Computed values

compound, symmetry, system, method, remark, result
ZnO (zinc(II) oxide), "P6₃mc, No. 186", "WZ structure, constant hydrostatic P = 4 GPa, tension ∥ [21̄1̄0], other σij relaxed, σ and ε referenced to the hydrostatic state at P", r2SCAN meta-GGA, -, distance between the Zn-O neighbours that the load stretches most (at 0% tensile strain) 1.956 Å; distance between the Zn-O neighbours that the load stretches most (at 1% tensile strain) 1.959 Å; distance between the Zn-O neighbours that the load stretches most (at 2.5% tensile strain) 1.962 Å; distance between the Zn-O neighbours that the load stretches most (at 5% tensile strain) 1.968 Å; distance between the Zn-O neighbours that the load stretches most (at 7.5% tensile strain) 1.972 Å; distance between the Zn-O neighbours that the load stretches most (at 10% tensile strain) 1.978 Å
a single Na adatom on monolayer 1T-PtSe2, -, -, transition-state theory on PBEsol with r2SCAN+rVV10's prefactor, "the same calculation in r2SCAN+rVV10 missed its lab check on barriers; only a scale, as the barrier is under 3 kT", rate per path of hopping in the easiest direction (250 °C) 2.9e+11 s⁻¹; rate per path of hopping in the easiest direction (400 °C) 4.6e+11 s⁻¹
monoclinic zirconium oxide, "P2₁/c, No. 14", "Ti-Ga pair (Ti_Zr–Ga_Zr), charge -1, atom: Ti with 7 O at 1.88 to 2.40 Å, part of the defect", r2SCAN ΔSCF, "such values missed their lab check, which had only other elements", core-level Ti 2p binding-energy shift (relative to Ti on Zr's site at charge 0) -0.30 eV; initial-state part of the Ti 2p shift (relative to Ti on Zr's site at charge 0) -0.33 eV; final-state (screening) part of the Ti 2p shift (relative to Ti on Zr's site at charge 0) 0.03 eV
a single Ta adatom at an A step (with a square microfacet) of Au(111), -, -, GGA-PBEsol, "the same calculation in r2SCAN+rVV10 missed its lab check on barriers; the adatom is metastable, as it's lower once it enters or rearranges the surface; it may sink or react before it hops", hopping barrier on the upper terrace 0.075 eV; hopping barrier along the step's foot 0.732 eV